Computed values

When a free-standing (101) film of 8 cation layers cut from polar orthorhombic (Pca21) Hf0.5Zr0.5O2 (polar axis c, Hf and Zr in alternate planes, with 1 × (O replaced by NH) on each face per 37 Å² cell) is calculated with r²SCAN+rVV10 (remark: not checked against measurements), the average nearest-neighbour bond length in cation plane 7 starting from the polarisation's positive face is 2.138 Å and the average nearest-neighbour bond length in cation plane 8 starting from the polarisation's positive face is 2.079 Å.

We ran r²SCAN+rVV10 on a free-standing (011) film of 12 cation layers cut from polar orthorhombic (Pca21) HfO2 (polar axis c, with 1 × (F⁻ added on the positive face and O replaced by F on the negative face) per 37 Å² cell) (remark: not checked against measurements) and found that its average nearest-neighbour bond length in cation plane 7 starting from the polarisation's positive face is 2.131 Å, its average nearest-neighbour bond length in cation plane 8 starting from the polarisation's positive face is 2.131 Å, its average nearest-neighbour bond length in cation plane 9 starting from the polarisation's positive face is 2.130 Å, its average nearest-neighbour bond length in cation plane 10 starting from the polarisation's positive face is 2.129 Å, its average nearest-neighbour bond length in cation plane 11 starting from the polarisation's positive face is 2.133 Å and its average nearest-neighbour bond length in cation plane 12 starting from the polarisation's positive face is 2.073 Å.